DFT results

With r2SCAN, we obtain for SrV3O9 (C2221) an effective density of valence states at 300 K of 2.5e+20 per cm³, a distance to the next valence band of its spin of 0.00 eV and a distance to the valence top of the other spin of 0.08 eV. With r2SCAN+rVV10, we obtain for NaTl2RuCl6 (Fm-3m) an effective density of valence states at 300 K of 3.2e+20 per cm³, a distance to the next valence band of its spin of 0.03 eV and a distance to the valence top of the other spin of 0.34 eV. Calculations on K4AcPu3O12 (I4/mmm) with r2SCAN yield an effective density of valence states at 300 K of 2.8e+20 per cm³, a distance to the next valence band of its spin of 0.27 eV and a distance to the valence top of the other spin of 1.36 eV. Calculations on MgCr3(SO4)6 (P1) with r2SCAN+U yield an effective density of valence states at 300 K of 1.8e+20 per cm³, a distance to the next valence band of its spin of 0.05 eV and a distance to the valence top of the other spin of 0.53 eV.